crystal & case & method & remark & Br-Sb bond distance [Å] & vertical distance above the highest heavy atom of the adsorbate-free surface [Å] \\
\hline
low-cristobalite SiO₂ (101) facet terminated by single silanols at 4.9/nm² & Br atom (in BrHOSb; bonded to Sb) of the adsorbed product of the step O-SbBr2* + H2O → O-SbBr(OH)* + HBr (earlier: SbBr3 binds at O-H and loses Br as HBr), at a coverage of 0.61/nm² & r2SCAN+rVV10 & the product may have lower forms & 2.55 & 2.1 \\